{"compound": "CdHg5Se3Te3", "space_group": "P3m1", "method": "GGA-PBEsol", "remark": "without LO-TO splitting", "highest phonon wavenumber at q = 0 (without LO–TO splitting) [cm-1]": 168}